compound	case	theory	remark	log10 of the uptake rate on Ru(0001) over that on SiOCH (150 °C)
bare Ru(0001) vs. methylated a-SiO2 as a SiOCH model (2.8 nm⁻² Si-CH3, 1.4 nm⁻² OH)	initial uptake of tricarbonyl(trimethylenemethane)ruthenium after the inhibitor thiophene (100 Pa; a full layer wherever it stays), at 10 Pa precursor	transition-state theory on rev-vdW-DF2//r²SCAN+rVV10 (no better than guessing on published processes)	this method missed its lab check on sticking probabilities; first steps on ideal surfaces, not a film's selectivity; one patch of a glass that a learned potential made; the slab may have a lower form; this approach missed its lab check on selectivity; uptake on Ru(0001) may be too high; uptake on SiOCH may be too low	5.8